Calculated properties

According to TASK, interstitial hydrogen close to the interface of o-HfO2(100) with amorphous SiO2 (on the a-SiO2 side, 6.4 Å from interface 1, bonds: 1 O at charge +1, 1 Si at charge -1) (remark: one site in one model; shallow levels aren't counted; its depth differs with its charge) has a thermodynamically stable charge state at E_F = E_VBM of orthorhombic HfO2 of 1 e and a lowest-energy charge state with the Fermi level at the conduction-band minimum of orthorhombic HfO2 of -1 e.